PET-MAD, by classical dynamics gives rhombohedral Ti$_7$C$_6$ (titanium carbide) in R$\bar{3}$, no. 148 (element: C, temperature: 2000, vacancies: 0) (remark: an upper limit) a base-10 logarithm of the tracer self-diffusion coefficient of carbon (or an upper bound on it) in the perfect lattice at 2000 K, from molecular dynamics with a universal machine-learning potential of -8.07 cm²/s.